* Mg2Rh3Ge2 in R-3m, (10-11) surface, film 10.9 angstroms in thickness: r2SCAN density of states within about 0.2 eV of the Fermi energy 0.490 states/eV per atom
* In4Al3As4Sb3 in R3m, neutral As vacancy (site 1 of 4), 42 atoms per supercell, pure elements as reference: LDA (remark: doubtful: it includes the strain energy of another functional's geometry) formation energy 2.23 eV
* Cd5HgO6 in C2/m, Au substituting for Cd (site 2 of 3), 1/15 substitution: HSE06 density of states within about 0.4 eV of the Fermi energy 0.057 states/eV per atom
* IrAl3 in P63/mmc: LAK density of states within about 0.4 eV of the Fermi energy 0.194 states/eV per atom